Simulation summary

With r²SCAN+U shifted to the HSE06 gap, we obtain for trigonal VZnNaCl₆ [P-31c] a refractive index at long wavelengths of 1.82, an electronic permittivity of 3.30, a refractive index at 589 nm of 1.86, a birefringence at long wavelengths of 0.048, a birefringence at 589 nm of 0.058 and a Abbe number of 22.